Calculations on the reactant complex of the gas-phase abstraction Ir(EtCp)(cod) + CH3 → Ir(cyclo[C(CHCH3)CHCHCHCH])(cod) + CH4 (doublet; cod: 1,5-cyclooctadiene) with PW6B95-D3(BJ)//ωB97X-D3(BJ) (remark: not checked against measurements) yield a H − H(separated reactants) at 298 K of -4.2 kJ/mol.